DFT results

TaNbMo8 (Cmmm), +1% biaxial strain in the (001) plane by HSE06 hybrid DFT -> volume 16 A^3/atom
Fr2MoCuI6 (Fm-3m), at 0.5 GPa by PBEsol+U (remark: not the ground state) -> largest local magnetic moment (spin contribution) 2.370 μB
MgSbO2F (P21/m) by rVV10 -> volume 14 A^3/atom
Ti2Nb (I4/mmm) by HSE06 hybrid DFT -> N(E) within ~0.2 eV of EF 1.238 states/eV per atom, average Fermi velocity 3.575 10⁵ m/s
Mo2SiP (P4mm) by PET-OMat-S (machine-learned potential) -> volume 14 A^3/atom
CrSn4 (Im-3m) by r2SCAN meta-GGA -> ΔHf 0.2 eV per atom
CaMg3C4N8 (R-3m) by DFT (PBEsol) -> volume 12 A^3/atom
PtCuAl6 (P4/mmm) by DFT (PBEsol) (remark: without LO-TO splitting) -> highest Γ-point phonon frequency 349 cm⁻¹
Ti4Pt4PbSi3 (I-42m) by DFT (PBEsol) (remark: doubtful) -> static relative permittivity 25
Au5Pt (P4/mmm) by HSEsol -> N(E) within ~0.2 eV of EF 0.267 states/eV per atom
W3Ti (Pmm2) by GAM -> ΔHf 0.1 eV per atom
MoNi3Zn2 (P4/mmm) by r²SCAN+rVV10 -> ΔHf -0.2 eV per atom